We ran PBE on hexagonal holmium nickel carbide Ho$_3$Ni$_{11}$C$_4$ (P6/mmm) and found that its average volume per atom is 11.6 Å3/atom.